DFT results

We ran PBEsol on a (010) slab of TiRu₃Al₂ [Cmmm] (6.3 Å thick) and found that its theoretical band gap is 0.00 eV.

When a (010) slab of LuSeO₃F [P2₁/m] (3.4 Å thick) is calculated with HSE06, the theoretical band gap is 5.09 eV.